Computed values

crystal & space group & system & method & remark & result & measured \\
\hline
monoclinic PdSn$_{5}$Ge$_{12}$O$_{36}$ & C2, #5 & - & r2SCANh & - & calculated band gap including spin-orbit coupling 3.00 eV; density 5.07 g/cm^3; energy relative to competing phases 91 meV/atom & - \\
BaGdO2 & R-3m & (01-12) surface & r²SCAN & - & surface formation energy 0.55 J/m² & - \\
orthorhombic Be$_{2}$PN$_{3}$ & Cmc2$_{1}$, #36 & - & r²SCAN & - & compression modulus 231 GPa & - \\
FeSbO4 & P2/c & - & HSE & - & ΔE$_{f}$ -1.54 eV per atom & - \\
tetragonal MgHg$_{2}$Cd$_{2}$Te$_{5}$ & I$\bar{4}$m2, #119 & - & HSE & - & calculated minimum direct band gap 1.05 eV; calculated band gap including spin-orbit coupling 0.76 eV & - \\
trigonal LiNi$_{16}$Si$_{24}$Te$_{8}$ & P$\bar{3}$m1, #164 & (0001) surface plane, slab: large & RPBE & relaxed again to a volume 8% larger than its try's & adsorption energy of OH calculated with the RPBE functional 0.06 eV; adsorption energy of H$_{2}$O calculated with the RPBE functional -0.57 eV; OH adsorption energy minus H$_{2}$O adsorption energy using the RPBE functional 0.63 eV & - \\
tetragonal Mg$_{2}$CdS$_{3}$ & I4/mmm, #139 & (110) surface plane & r²SCAN & - & E$_{vac}$ − E$_{VBM}$ 5.39 eV & - \\
orthorhombic Ca$_{3}$Lu$_{2}$Ge$_{5}$ & Pnma, #62 & (210) surface plane & r²SCAN & - & surface formation energy 0.88 J/m² & - \\
GdIn7TeSe19 & P1 & - & r2SCAN+rVV10 & the magnetic order is undecided & total magnetic moment per atom 0.25 μ_B/atom & - \\
hcp Co & P63/mmc & - & r²SCAN & - & total magnetic moment per atom 1.75 μ_B/atom & saturation moment per atom 1.716 μB (saturation value at 0 K) \\
tetragonal AcRuSi & P4/nmm, #129 & - & r²SCAN & - & density 8.27 g/cm^3; energy relative to competing phases -18 meV/atom; cohesive energy E$_{c}$ 5.60 eV per atom; N(E$_{F}$) 0.63 per eV per atom & - \\
rhombohedral Sm$_{2}$Th$_{2}$UO$_{10}$ & R$\bar{3}$m, #166 & - & r²SCAN & - & density 9.24 g/cm^3; energy relative to competing phases 8 meV/atom & - \\